DFT results

The (10-14) surface plane of rhombohedral Na2Sr2Ag15 intermetallic in R-3m, rhombohedral was studied in r2SCAN, where its surface energy σ equals 0.79 J/m2.
gurimite (Ba3V2O8) was studied in BSE on r2SCAN, where its linear dichroism in O K-edge XAS equals 1.54 Mb and its redshift of the first oxygen K-edge peak from the conduction band onset by the Bethe-Salpeter equation equals 2.8 eV.
monoclinic thallium mercury telluride (Tl5Hg2Te5) in C2/m, monoclinic was studied in Meep, on r2SCAN+rVV10, where its wire-grid PER at 365 nm equals 34.3 dB and its wire-grid transmittance T at λ = 365 nm equals 64 %.
Within r2SCAN+rVV10, tetragonal RaTe3O8 in P4_2/m, tetragonal is found to have a maximum acousto-optical figure of merit n⁶p²/(ρv³) for longitudinal sound waves of 10.60 10⁻¹⁵ s³/kg, a maximum Brillouin figure of merit n⁷p²/(ρv) of 100.2 10⁻⁹ m² s/kg, a pressure coefficient of the mean refractive index of 1.85 10⁻³ per GPa and a maximum stress-optic coefficient of 9.58 per TPa.
Within PBEsol, V3Fe in Pm-3n (wavelength: 633, thickness: 10) is found to have a minimum ħω_p over polarizations of 4.29 eV, a second-highest principal plasma energy divided by the highest of 1, a reflectivity at 633 nm of 71 %, a −ε1/ε2 at 633 nm of 0.29, a lightness index L* of 87 and an a* (+ red, − green) of -1.
hexagonal ordered Hf0.5Zr0.5N in P6_3/mmc, hexagonal was studied in r2SCAN, where its mass per unit volume equals 10.40 g cm⁻³, its E_compound − E_competing phases equals -34 meV/atom, its atomization energy per atom equals 7.38 eV atom⁻¹ and its DOS(EF) equals 0.06 per eV per atom.
orthorhombic radium yttrium nickel oxide (RaY2NiO5) in Immm, orthorhombic was studied in r2SCAN, where its mass per unit volume equals 7.20 g cm⁻³, its E_compound − E_competing phases equals 14 meV/atom and its atomization energy per atom equals 6.19 eV atom⁻¹.
orthorhombic Si2Se in P2_12_12, orthorhombic was studied in HSE06+D3, where its calculated Eg equals 0.77 eV.
Within r2SCAN, cubic Mg3MnRh4 intermetallic in Im-3m, cubic is found to have a bulk modulus K of 140 GPa.
pyrochlore In2Ge2O7 was studied in Boltzmann equation in r2SCAN, where its fraction of the phonon thermal conductivity carried by interband tunneling at 300 K (r2SCAN BTE) equals 34.21 %, its κL,max/κL,min at 300 K (r2SCAN, BTE) equals 1.00, its κ_lat along the lowest-conductivity axis (T = 300 K, BTE, r²SCAN) equals 2.66 W/(m K), its ⟨Γ/ω⟩ (phonon BTE, r2SCAN, 300 K) equals 5.81 % and its average κL (r2SCAN, 300 K) equals 2.66 W/(m K).
Within r2SCAN+rVV10, monoclinic AgInTeSe in Cc, monoclinic is found to have an E_f of -0.41 eV atom⁻¹.
tetragonal calcium beryllium nitride (Ca2BeN2) in I4/mmm, tetragonal was studied in r2SCAN, where its mean atomic volume equals 14.4 A^3/atom.
Zr2Cr4Si5 in Ibam was studied in r2SCAN, where its net magnetization equals 0.00 μB/atom.
Within Boltzmann equation in PET-MAD, on a structure that the potential relaxed and DFT didn't, CuZn2GaS4 in I-42m (temperature: 300) is found to have an average κL at 300 K (MLIP, BTE) of 11.90 W/(m K), a lattice thermal conductivity along the most conductive direction at 300 K from the Boltzmann transport equation with a machine-learned potential of 12.06 W/(m K), a LTC in the most thermally resistive direction at 300 K from the phonon Boltzmann equation with MLIP force constants of 11.56 W/(m K), a MLIP-based Boltzmann-transport lattice thermal conductivity anisotropy (highest/lowest direction) at 300 K of 1.04, an average isotopically pure lattice thermal conductivity at 300 K (BTE, machine-learning potential) of 12.05 W/(m K) and an average phonon linewidth as a percentage of frequency at 300 K from a BTE calculation with a machine learning potential (MLP) of 2.59 %.
Within the bands' velocities (r2SCAN, with PBEsol's spin-orbit correction), orthorhombic Y3As2Te in Immm, orthorhombic (spin-orbit: if heavy) is found to have a Drude plasma frequency from r2SCAN, SOC-corrected where applicable of 4.02 eV.
Li5ZnTl in R3m was studied in r2SCAN, where its bulk modulus K equals 27 GPa.